Calculated properties

r²SCAN on r²SCAN+rVV10 geometries run on LaAlO3 (amorphous), reaction La-O + NH3 → La-NH2 + H-O of one molecule with one La-O bond, at one 2.37 Å bond picked for a low product, with the attacked La bonded to 6 O, and the leaving O to 4 La at angles of 96°, 115° and 138° to the bond (remark: not checked against measurements; a learned potential made the glass; other bonds change too; the search is unsure in glasses with a metal) finished: ΔE(free molecule + empty glass → pre-reaction complex) = -0.61 eV
r²SCAN+rVV10 run on amorphous hydrogenated silicon carbonitride (a-SiCN:H) containing 39 at.% hydrogen (Si36N22C28H54 model), reaction Si-N + HF → Si-F + H-N of one molecule with one Si-N bond, one representative 1.73 Å bond, attacked Si coordinated by 1 H and 3 N, leaving N by 3 Si at 100° and 131° to that bond (remark: not checked against measurements; the glass is a bond-switching model) finished: ΔE(free molecule + empty glass → pre-reaction complex) = -0.59 eV
r²SCAN+rVV10 run on Si52N56H16 model of Si-rich a-SiN:H with 13% hydrogen content, reaction Si-H + H2O → Si-OH + H2 of one molecule with one Si-H bond, at one 1.48 Å bond picked as typical, with the attacked Si bonded to 1 H, 2 N and 1 Si, and the leaving H to 1 Si (remark: not checked against measurements; the glass is a bond-switching model) finished: ΔE(free molecule + empty glass → pre-reaction complex) = -0.16 eV
PBE0-D3(BJ) on r²SCAN+rVV10 geometries run on Si2N2O (amorphous), reaction Si-O + NH3 → Si-NH2 + H-O of one molecule with one Si-O bond, one bond chosen as representative, 1.61 Å long, coordination 3 O + 1 N at the attacked Si and 2 Si at the leaving O, angle at that O 122° (remark: not checked against measurements; a learned potential made the glass; other bonds change too) finished: ΔE(free molecule + empty glass → pre-reaction complex) = 0.09 eV
rev-vdW-DF2 on r²SCAN+rVV10 geometries run on phosphosilicate glass with one P to eight Si (modelled as Si32P4O74), reaction Si-O + H2 → Si-H + H-O of one molecule with one Si-O bond, at one 1.63 Å bond picked for a low product, with the attacked Si bonded to 4 O, and the leaving O to 2 Si at an angle of 156° to the bond (remark: not checked against measurements; the glass is a bond-switching model) finished: ΔE(free molecule + empty glass → pre-reaction complex) = 0.32 eV
PBE0-D3(BJ) on r²SCAN+rVV10 geometries run on amorphous SiBCN (hydrogen content 8 at.%, cell composition Si28B24N54C8H10), reaction Si-C + NH3 → Si-NH2 + H-C of one molecule with one Si-C bond, at one 1.77 Å bond picked for a low transition state and for a low product, with the attacked Si bonded to 2 N and 1 C, and the leaving C to 1 B and 2 Si at angles of 110° and 117° to the bond (remark: not checked against measurements; the glass is a bond-switching model; this glass's gap and easiest reactions may be those of defects) finished: ΔE(free molecule + empty glass → pre-reaction complex) = -1.94 eV
rev-vdW-DF2 on r²SCAN+rVV10 geometries run on F-doped silicon oxide (SiOF) with 7 at.% F (amorphous Si36F8O68 model), reaction Si-O + H2 → Si-H + H-O of one molecule with one Si-O bond, one 1.62 Å Si-O bond singled out for a low TS, attacked Si center bearing 1 F and 3 O, outgoing O attached to 2 Si with its other bond 122° from the one that breaks (remark: not checked against measurements; the glass is a bond-switching model) finished: ΔE(free molecule + empty glass → pre-reaction complex) = -0.07 eV
PBE0-D3(BJ) on r²SCAN+rVV10 geometries run on a-SiOC (9 at.% C, H-free, Si42C10O64 supercell), reaction Si-C + H2O → Si-OH + H-C of one molecule with one Si-C bond, local environment of one typical 1.87 Å bond: 2 O and 2 C around the attacked Si, 4 Si around the leaving C, whose remaining bonds make 101°, 105° and 127° with that bond (remark: not checked against measurements; the glass is a bond-switching model) finished: ΔE(free molecule + empty glass → pre-reaction complex) = 0.13 eV
r²SCAN+rVV10 run on Si40C44H60 model of a-SiC:H at 42 at% H, reaction Si-CH3 + HF → Si-F + CH4 of one molecule with one Si-CH3 bond, at one 1.88 Å bond picked for a low transition state, with the attacked Si bonded to 2 C and 2 Si, and the leaving C to 3 H and 1 Si at angles of 108°, 109° and 114° to the bond (remark: not checked against measurements; the glass is a bond-switching model) finished: ΔE(free molecule + empty glass → pre-reaction complex) = -0.23 eV
PBE0-D3(BJ) on r²SCAN+rVV10 geometries run on MgSiO3 (amorphous), reaction Si-O + NH3 → Si-NH2 + H-O of one molecule with one Si-O bond, at a single typical bond 1.61 Å long, where the attacked silicon has 4 Si–O bonds and the leaving oxygen has 1 O–Si and 3 O–Mg bonds, the reacting one at 82°, 99° and 113° to the others (remark: not checked against measurements; a learned potential made the glass; other bonds change too; the search is unsure in glasses with a metal) finished: ΔE(free molecule + empty glass → pre-reaction complex) = 0.74 eV
r²SCAN+rVV10 run on ZrO2 (amorphous), reaction Zr-O + NH3 → Zr-NH2 + H-O of one molecule with one Zr-O bond, at one 2.18 Å bond picked for a low product, with the attacked Zr bonded to 6 O, and the leaving O to 4 Zr at angles of 100°, 103° and 106° to the bond (remark: not checked against measurements; a learned potential made the glass; other bonds change too; the search is unsure in glasses with a metal) finished: ΔE(free molecule + empty glass → pre-reaction complex) = -0.13 eV
rev-vdW-DF2 on r²SCAN+rVV10 geometries run on organosilicate glass (SiCOH) with two methyl groups to three Si (modelled as Si27C18O45H54), reaction Si-O + HBr → Si-Br + H-O of one molecule with one Si-O bond, at one 1.62 Å bond picked as typical, with the attacked Si bonded to 3 O and 1 C, and the leaving O to 2 Si at an angle of 150° to the bond (remark: not checked against measurements; the glass is a bond-switching model) finished: ΔE(free molecule + empty glass → pre-reaction complex) = -0.20 eV